Calculations on Na3Cl2Br (P-3m1) with TPSS yield a direction-averaged hole mass mh (harmonic mean) of 1.188 m0.
Calculations on Mn3Co4Ga (P4/mmm) with DFT-PBEsol yield a near-Fermi-level density of states (DOS, window half-width ≈ 0.4 eV) of 0.679 states/eV per atom, a degree of spin polarisation around EF of 72.31 % and a maximum site-projected spin moment of 2.833 μ_B.
Calculations on Sn₄GeS₄Se (R3m) with DFT (r2SCAN) yield a direction-averaged hole mass mh (harmonic mean) of 0.267 m0.
Calculations on CaCu2In (R-3m) with DFT (LDA) yield a near-Fermi-level density of states (DOS, window half-width ≈ 0.2 eV) of 0.390 states/eV per atom, a mean carrier speed at the Fermi energy of 7.737 10⁵ m/s, a GH of 27.52 GPa, an isotropic Young's modulus in the Voigt–Reuss–Hill (VRH) scheme of 69.89 GPa, a C11 of 150.4 GPa and a C12 of 76.35 GPa.
Calculations on CuHg₂GaTe₄ (I4̄) with TASK yield a calculated energy gap of 0.37 eV.
Calculations on Ni₃In₂Bi (P6/mmm) (biaxial ε∥ = +0.75%, (0001) plane) with OFR2 yield a near-Fermi-level density of states (DOS, window half-width ≈ 0.2 eV) of 0.717 states/eV per atom, a strain energy of 1.372 meV atom⁻¹ and an average in-plane normal stress (+ tensile, − compressive) of 1.641 GPa.
With DFT (r2SCAN), we obtain for Al₃Se₄ (R3̄m) a near-Fermi-level density of states (DOS, window half-width ≈ 0.2 eV) of 0.169 states/eV per atom.
In experiments on Fe3Si (Fm-3m), the saturation moment per atom is 1.15 μB (D0_3, polycrystal, 300 K, MPMS magnetometry). With optB86b-vdW, we obtain for Fe3Si (Fm-3m) a total magnetic moment per atom of 1.21 μB per atom.